{"compound": "MoMgO4", "space_group": "Cmcm, orthorhombic", "method": "r²SCAN", "directionally averaged hole effective mass (harmonic mean) [m_e]": 1.355, "Voigt–Reuss–Hill shear modulus [GPa]": 44.61, "polycrystalline Young's modulus (Hill) [GPa]": 109.3, "Voigt-Reuss-Hill Poisson ratio ν_VRH": 0.225, "isotropic aggregate VP [km/s]": 5.667}
{"compound": "LaCa", "space_group": "P4/nmm, tetragonal", "method": "mBEEF", "theoretical band gap [eV]": 0.0}
{"compound": "AgPdCa2P2", "space_group": "P-6m2, hexagonal", "method": "MACE-MPA-0 (machine-learned potential)", "wavenumber of the lowest-lying optical phonon at the Brillouin zone centre (negative if imaginary) [cm^-1]": 52.92}
{"compound": "InGeSb2", "space_group": "R-3m, rhombohedral", "method": "PET-OMat-S (machine-learned potential)", "E_f [eV/atom]": 0.1}
{"compound": "Ba2Li2PAs", "space_group": "P-6m2, hexagonal", "method": "LDA", "V/N [Å³/atom]": 25}
{"compound": "BGa3Al4N8", "space_group": "P3m1", "method": "LDA", "V/N [Å³/atom]": 10}
{"compound": "InAlS2", "space_group": "I4/mcm", "method": "AM05", "wavenumber of the lowest-lying optical phonon at the Brillouin zone centre (negative if imaginary) [cm^-1]": 53.38}
{"compound": "InNb6V", "space_group": "Pm-3, cubic", "method": "PBEsol", "wavenumber of the lowest-lying optical phonon at the Brillouin zone centre (negative if imaginary) [cm^-1]": 109.4, "λ": 0.466, "electron mean free path at 300 K [nm]": 2.364}
{"compound": "CuO", "space_group": "P4_2/mmc, tetragonal", "system": "+2.4% strain along [001], no Poisson relaxation", "method": "PBEsol", "density of states N(E) averaged over approximately EF ± 0.2 eV [states/eV per atom]": 0.560, "mean magnitude of the group velocity on the Fermi surface [10⁵ m/s]": 2.982, "isotropically averaged Drude plasma energy [eV]": 3.620, "Drude plasma frequency for light polarized in the basal plane [eV]": 3.019, "bare c-axis plasma frequency ωp,c [eV]": 4.593, "ρ × λ (directional average) [10⁻¹⁶ Ω m²]": 12.19}
{"compound": "Al2Ni3As", "space_group": "R-3m", "method": "r²SCAN", "V/N [Å³/atom]": 13}
{"compound": "NaAlSe2", "space_group": "C2/c", "method": "PBEsol", "V/N [Å³/atom]": 24}
{"compound": "SrGeN2", "space_group": "I-42d", "method": "r²SCAN", "electron effective mass [m_e]": 0.30}
{"compound": "Al3P2As", "space_group": "Pmn21", "method": "GFN1-xTB (tight binding)", "Voigt–Reuss–Hill shear modulus [GPa]": 34.76, "polycrystalline Young's modulus (Hill) [GPa]": 89.35, "Voigt-Reuss-Hill Poisson ratio ν_VRH": 0.285, "empirically predicted hardness HV [GPa]": 5.248, "isotropic aggregate VP [km/s]": 6.419, "polycrystalline transverse sound velocity [km/s]": 3.517}
{"compound": "Cu3PtSr2", "space_group": "R-3m, rhombohedral", "method": "r²SCAN", "E_f [eV/atom]": -0.2}
{"compound": "half-Heusler PtHfGe", "method": "PET-OMAD-S (machine-learned potential)", "E_f [eV/atom]": -1.0}
{"compound": "In2CaS4", "space_group": "Cccm, orthorhombic", "method": "r2SCAN+D3(BJ)-ATM", "remark": "doubtful", "electron effective mass [m_e]": 0.29}